formula & symmetry & method & mean distance between the magnesium site and the 6 closest atoms [angstrom] \\
\hline
Mg1 Pb1 S3 Se1 Sn2 & Cm, No. 8 & DFT-PBEsol & 2.703 \\